Simulation summary

PBEsol gives AgAuAl2S4 (space group I-4, No. 82) (remark: doubtful: the cell and its end members may not have kept one structure) a ΔH_mix relative to AgAlS2 (I-42d) and AuAlS2 (I-42d) of -0.622 meV atom⁻¹.